Computed values

* AgCo, (112̄0)-oriented film, about 8 Å thick ({110} on the underlying cubic axes), with Rh for the outermost Ag: PBE net moment 1.10 μB per atom
* MnCaSi (P4/nmm), (1 0 0) slab, 3.9 Å film: LDA net moment 1.02 μB per atom
* LiPd₂Mn (Fm3̄m): PW91 net moment 1.10 μB per atom
* TlNiFeTeS (C222₁): PBEsol (remark: not the ground state) net moment 0.41 μB per atom
* L11 CuNi, (101̄0) slab, 4.3 Å film: PBEsol net moment 0.22 μB per atom
* AuNi (P4/mmm): PBE net moment 0.17 μB per atom
* L10 GaMn (P4/mmm), (1 1 0) slab, 9.6 Å film: PBE net moment 1.41 μB per atom
* orthorhombic MnP (Pnma): LDA net moment 0.72 μB per atom [experimental value: saturation moment per atom = 0.6 μB (low-temperature saturation value)]
* CrAs (Pnma), (010) surface, 7.2 Å film: r2SCAN net moment 1.50 μB per atom
* Ni₄PtFe₅ (Pmmm), (1 1 0) slab, 6.3 Å film: PBE net moment 1.71 μB per atom
* tetragonal Fe2As (P4/nmm), (100) surface, 7.3 Å film: r2SCAN+rVV10 net moment 1.89 μB per atom
* PdNi (Pmmn): PBE net moment 0.53 μB per atom